ordered Mg<sub>1.5</sub>Zn<sub>3.5</sub>Ga [R-3m] / r²SCAN / elastic constant (C11): 102 GPa / elastic constant (C12): 57.9 GPa / elastic constant (C13): 49.3 GPa / elastic constant (C33): 116 GPa / elastic constant (C44): 8.8 GPa / elastic constant (C14): 0.8 GPa
Mg2ZnBi2 [P3m1] / r2SCAN+rVV10 / elastic constant (C11): 75.9 GPa / elastic constant (C12): 38.2 GPa / elastic constant (C13): 23.5 GPa / elastic constant (C33): 77.4 GPa / elastic constant (C44): 11.2 GPa / elastic constant (C14): -0.5 GPa
Co3Ni4 [I4/mmm] / r²SCAN / elastic constant (C11): 414 GPa / elastic constant (C12): 82.4 GPa / elastic constant (C13): 173 GPa / elastic constant (C33): 313 GPa / elastic constant (C44): 149 GPa / elastic constant (C66): 46.1 GPa
Sr<sub>4</sub>Ni [Cmce] / r2SCAN+rVV10 / elastic constant (C11): 34.5 GPa / elastic constant (C12): 8.1 GPa / elastic constant (C13): 9.0 GPa / elastic constant (C22): 30.1 GPa / elastic constant (C23): 6.0 GPa / elastic constant (C33): 32.9 GPa